monoclinic HfO2 (P21/c), Tc on Hf's site, net spin 3 μB at charge 0 and 2 μB at charge -1 by r2SCAN meta-GGA (remark: such energies were too low in their lab check) -> vertical transition energy for radiative electron capture, initial charge state 0 0.49 eV, vertical absorption energy for exciting an electron from the defect at charge -1 to the conduction band 2.04 eV